Simulation summary

- PSG with a 1:8 P:Si atomic ratio (modeled as Si$_{32}$P$_{4}$O$_{74}$), one N2 molecule, lowest-energy site in one cell, centered 2.73 Å from the nearest atom of the pristine glass, shortest contact N–O 2.74 Å: rev-vdW-DF2 on r2SCAN+rVV10 geometries (remark: not checked against measurements; the glass is a bond-switching model) incorporation energy relative to the isolated gas species (negative if bound) -0.11 eV
- Os (P63/mmc), Ru on Os's site: optB86b-vdW on r2SCAN geometries (remark: not checked against measurements) heat of solution of Ru from bulk ruthenium -0.03 eV